Simulation summary

According to GGA-PBE, MgZnO2 (space group R-3m) has an energy relative to the Pmc21 phase of 43.90 meV/atom.
At the optB86b-vdW level, InAlN2 (space group Pna21) (remark: doubtful: it includes the strain energy of another functional's geometry) shows an energy relative to the Pmc21 phase of -24.26 meV/atom.
At the r²SCAN level, GaAlN2 (space group P3m1) shows an energy relative to the Pmc21 phase of 5.71 meV/atom.
At the PBE+D3 level, ordered Cd0.5Zn0.5Se (space group P-4m2) shows an energy relative to the Pmc21 phase of 4.17 meV/atom.
According to GGA-PBEsol, ordered Cd0.5Zn0.5O (space group R-3m) (remark: doubtful: it includes the strain energy of another functional's geometry) has an energy relative to the Pmc21 phase of 51.06 meV/atom.